reaction Ir(C2H4)2(acac)* → Ir(CH3C(O)CC(CH3)O)(C2H4)2* + H* on Ir(211) precovered with 4.4 Al per nm², 1.82 nm² cell, acac: acetylacetonate by harmonic transition-state theory on r²SCAN+rVV10//rev-vdW-DF2 (remark: the same calculation in rev-vdW-DF2 missed its lab check on clean surfaces' barriers; the barrier may be far too high, as the path may not begin at the reactant's lowest pose; may be too fast, as any rise to the separated fragments isn't counted) → log10 of the reaction probability per incident gas molecule at 300 °C 0.0
the reaction CH3CH2I* → CH2CH2I* + H* on Mo(110) precovered with 1.7 PhEt per nm², 1.75 nm² cell, PhEt: ethylbenzene by harmonic transition-state theory on RPBE//rev-vdW-DF2 (remark: the layer rearranges into a higher form than its reference, and a lower one may exist; the search may have missed a lower arrangement of the layer; any barrier to entering the layer is left out; the saddle is mainly another motion than the bond's breaking; may be too fast, as any rise to the separated fragments isn't counted; a reactant or product has no intact minimum; further bonds break past the saddle) → log10 of the reactive sticking coefficient at 300 °C, neglecting site blocking by the layer -6.9